{"compound": "MnNi5P", "space_group": "P4/mmm", "system": "Ni-site Pt (PtNi) (11-fold site), 1 of 20 replaced", "method": "HSE06", "density of states within about 0.4 eV of the Fermi level [states/eV per atom]": 0.289, "spin polarisation near the Fermi level [%]": -8.15, "net spin moment of the cell [μB]": 23.81, "largest spin moment on one atom [μB]": 4.185}
{"compound": "Zr3Se2Te4", "space_group": "P-3m1", "system": "neutral Se vacancy (VSe), 36-atom cell, chemical potentials of the pure elements", "method": "HSE06+D3(BJ)", "remark": "doubtful: it includes the strain energy of another functional's geometry", "formation energy [eV]": 4.07}